Computed values

crystal & system & method & remark & result \\
\hline
bare rutile TiO2(110) & Al atom (in C2H6Al; bonded to 2 C, and to 2 O of the surface) of the adsorbed product of the step AlMe3 → AlMe2* + Me*, coverage 0.87 per nm² & r2SCAN ΔSCF on r2SCAN+rVV10 geometries & not checked against measurements; the product may have lower forms & core-level Al 2p3/2 binding-energy shift (relative to Al bonded to 3 C in gaseous AlMe3) -0.84 eV; initial-state part of the Al 2p3/2 shift (relative to Al bonded to 3 C in gaseous AlMe3) 0.68 eV; final-state (screening) part of the Al 2p3/2 shift (relative to Al bonded to 3 C in gaseous AlMe3) -1.52 eV \\
clean (111) surface of rhodium & Al atom (bonded to 3 N, and to 3 Rh of the surface) of intact adsorbed Al(NMe2)3, surface coverage 1.01 nm⁻² & PBEsol ΔSCF on r2SCAN+rVV10 geometries & not checked against measurements & core-level Al 2p3/2 binding-energy shift (relative to Al bonded to 3 N in gaseous Al(NMe2)3, after adding the adsorbate-free surface's work function) -0.03 eV \\
clean surface of Al2O3 in the amorphous phase & surface Al atom (bonded to 5 O; 2.4 Å below the adsorbate-free surface's top heavy atom) beside intact adsorbed ZnEt2, surface coverage 0.90 nm⁻² & HSE06 ΔSCF on r2SCAN+rVV10 geometries & its lab check passed, but had no case like this; one small patch, and a learned potential made the glass; at best metastable, as a reacted form is lower; a bond of the surface opens & core-level Al 2p3/2 binding-energy shift (relative to the substrate's own line) 0.52 eV \\
bare Cu2O (111) substrate & Al atom (in CH3AlCl; bonded to C and Cl, and to 2 O of the surface) of reacted AlMe2Cl (split into CH3AlCl (on Cu and O) and CH3O (with O from the slab, with no bond to the surface)), surface coverage 0.81 nm⁻² & PBEsol ΔSCF on r2SCAN+rVV10 geometries & not checked against measurements; another termination may be more stable; the surface is metastable, as it has a lower form; other products may be lower & core-level Al 2p3/2 binding-energy shift (relative to Al bonded to 2 C and Cl in gaseous AlMe2Cl) -1.13 eV \\
bare (-111) surface of monoclinic HfO2 & Al atom (bonded to O and 2 C, and to O of the surface) of intact adsorbed AlMe2(OiPr), surface coverage 0.76 nm⁻² & r2SCAN ΔSCF on r2SCAN+rVV10 geometries & not checked against measurements & core-level Al 2p3/2 binding-energy shift (relative to Al bonded to O and 2 C in gaseous AlMe2(OiPr)) -1.17 eV; initial-state part of the Al 2p3/2 shift (relative to Al bonded to O and 2 C in gaseous AlMe2(OiPr)) 0.14 eV; final-state (screening) part of the Al 2p3/2 shift (relative to Al bonded to O and 2 C in gaseous AlMe2(OiPr)) -1.31 eV \\
AlN(0001), with three F for every four top Al atoms & surface Al atom (bonded to 3 N, and to Cl of the adsorbate; 1.8 Å below the adsorbate-free surface's top heavy atom) beside intact adsorbed AlMe2Cl, coverage 1.00 per nm² & HSE06 ΔSCF on r2SCAN+rVV10 geometries & its lab check passed, but had no case like this; the slab has an unscreened polarization field; the slab's own field lowers the top's lines by roughly 0.55 eV against the substrate's; at best metastable, as a reacted form is lower; a bond of the surface opens & core-level Al 2p3/2 binding-energy shift (relative to the substrate's own line) 0.34 eV \\
NH2- and NH-covered beta-phase Si3N4(10-10) (4.5 and 4.5 per nm², respectively) & Al atom (bonded to 3 C, and to N of the surface) of intact adsorbed AlMe3, surface coverage 0.76 nm⁻² & r2SCAN ΔSCF on r2SCAN+rVV10 geometries & not checked against measurements & core-level Al 2p3/2 binding-energy shift (relative to Al bonded to 3 C in gaseous AlMe3) -2.81 eV; initial-state part of the Al 2p3/2 shift (relative to Al bonded to 3 C in gaseous AlMe3) -1.51 eV; final-state (screening) part of the Al 2p3/2 shift (relative to Al bonded to 3 C in gaseous AlMe3) -1.30 eV \\
clean (111) surface of iridium & Al atom (in C2H6Al; bonded to 2 C, and to 3 Ir of the surface) of the adsorbed product of the step AlHMe2 → AlMe2* + H*, surface coverage 0.98 nm⁻² & RPBE ΔSCF on r2SCAN+rVV10 geometries & not checked against measurements; the product may have lower forms & core-level Al 2p3/2 binding-energy shift (relative to Al bonded to H and 2 C in gaseous AlHMe2, after adding the adsorbate-free surface's work function) -1.78 eV \\
bare Cu(111) & Al atom (bonded to O and 2 C, and to 2 Cu of the surface) of intact adsorbed AlMe2(OiPr), coverage 0.67 per nm² & PBEsol ΔSCF on r2SCAN+rVV10 geometries & not checked against measurements & core-level Al 2p3/2 binding-energy shift (relative to Al bonded to O and 2 C in gaseous AlMe2(OiPr), after adding the adsorbate-free surface's work function) -2.17 eV \\